Within HSE06+D3, Li2PdI6 (space group P-31m) is found to have a calculated smallest valence-to-conduction band gap at the same k-point of 1.527 eV.